DFT results

When an interstitial C atom (C_i) in InAl3As4 in P-43m, No. 215 (chemically ordered alloy) is calculated with DFT-r2SCAN, the Bader charge of the C atom in charge state +1 is -1.43 e, the Bader charge of the C atom in charge state 0 is -1.98 e, the Bader charge of the C atom in charge state -1 is -1.81 e and the Bader charge of the C atom in charge state -2 is -2.08 e.

When C on N's site in a stack of amorphous Al2O3 between TiN(001) electrodes with 5.2 more O per nm² (in the electrode's outer plane at interface 1, at a site bonded to 5 Ti, 8.6×10¹³ per cm²) is calculated with LAK (remark: one site in one model), the Bader charge of the C atom is -1.85 e.

We ran DFT-r2SCAN on interstitial C in Al8SbAs7 in F-43m (an ordered alloy) and found that its Bader charge of the C atom in charge state +1 is -1.78 e, its Bader charge of the C atom in charge state 0 is -1.77 e, its Bader charge of the C atom in charge state -1 is -2.33 e and its Bader charge of the C atom in charge state -2 is -2.42 e.